First-principles data

Experimentally, Fe3Ge (Pm-3m) has a saturation moment per atom of 1.65 μB (cubic). Fe3Ge (space group Pm-3m) was studied in r2SCAN, where its net magnetization equals 1.95 Bohr magnetons per atom.
Within PBEsol, Cs2KMoBr6 (space group Fm-3m) is found to have a net magnetization of 0.30 Bohr magnetons per atom.
The (001) surface of CoI2O6 (space group P21) (9.3 Å film) was studied in PBEsol, where its net magnetization equals 0.33 Bohr magnetons per atom.
Within PBEsol+SOC, the (112̄0) surface plane of NdAl₂Ge₂ (space group No. 164) (4.2 Å thick film) is found to have a net magnetization of 0.71 Bohr magnetons per atom.
Within HSE06, CoSi (space group Pnma) is found to have a net magnetization of 0.30 Bohr magnetons per atom.
Within SCAN+rVV10, the (110) surface of Ga2V2O7 (space group C2/m) (14.6 Å film) is found to have a net magnetization of 0.18 Bohr magnetons per atom.
A thin film exposing the (0001) face of NbCo₃ (approximately 14 Å thick) was studied in vdW-DF2, where its net magnetization equals 0.24 Bohr magnetons per atom.
PuSF (space group No. 129) was studied in PBEsol+U, where its net magnetization equals 1.67 Bohr magnetons per atom.
Within HSE06, the (101) surface plane of CrPt₅ (space group No. 123) (10.6 Å thick film) is found to have a net magnetization of 0.44 Bohr magnetons per atom.
TaMn₂Si (space group No. 225) was studied in optB86b-vdW, where its net magnetization equals 0.24 Bohr magnetons per atom.
Within r2SCAN, Mn₂Pd₃Au₆ (space group No. 12) is found to have a net magnetization of 0.81 Bohr magnetons per atom.
The (101̄0) surface plane of Mg₂FeGa₃ (space group No. 194) (4.5 Å thick film) was studied in PBEsol+SOC, where its net magnetization equals 0.33 Bohr magnetons per atom.
The (010) surface plane of CaMnF₆ (space group No. 12) (11.4 Å thick film) was studied in HSE06, where its net magnetization equals 0.38 Bohr magnetons per atom.
Within r2SCAN, AlB2-type GdB₂ is found to have a net magnetization of 2.48 Bohr magnetons per atom.
Within vdW-DF2, the (100) surface plane of MoCoGa (space group No. 107) (11.0 Å thick film) is found to have a net magnetization of 0.21 Bohr magnetons per atom.
The (100) surface plane of MnNi₄Ge (space group No. 12) (15.0 Å thick film) was studied in HSE06, where its net magnetization equals 1.05 Bohr magnetons per atom.
ScFe₄As₂ (space group No. 136) was studied in MGGAC, where its net magnetization equals 1.39 Bohr magnetons per atom.
A two-dimensional structure of CdCl2-type CoCl₂ (space group No. 166) (3-layer) was studied in r2SCAN, where its net magnetization equals 1.00 Bohr magnetons per atom.
The (101) surface plane of MnFeAl₄ (space group No. 123) (5.6 Å thick film) was studied in r2SCAN, where its net magnetization equals 0.78 Bohr magnetons per atom.
The (010) surface plane of Cu₃O₂F₂ (space group No. 14) (6.0 Å thick film) was studied in WC, where its net magnetization equals 0.16 Bohr magnetons per atom.
Within r2SCAN, the (110) surface plane of Fe₂CoPt₃ (space group No. 10) (9.2 Å thick film) is found to have a net magnetization of 1.67 Bohr magnetons per atom.
Fe₅Pt₂PdNi₂ (space group No. 123) was studied in r2SCAN, where its net magnetization equals 1.75 Bohr magnetons per atom.
Within HSE06, a (100) film of Ir4Al (about 9 Å thick ({310} on the underlying cubic axes), with Co for the outermost Ir) is found to have a net magnetization of 0.38 Bohr magnetons per atom.
Within r2SCAN+SOC, NiAlO4 (space group Pmmm) is found to have a net magnetization of 0.19 Bohr magnetons per atom.